DFT results

We ran r2SCAN meta-GGA on rhombohedral silver copper selenide (AgCu8Se6) [R-3] and found that its first-neighbor distance r(Cu–Se) is 2.39 Å and its first-neighbor distance r(Ag–Se) is 2.80 Å.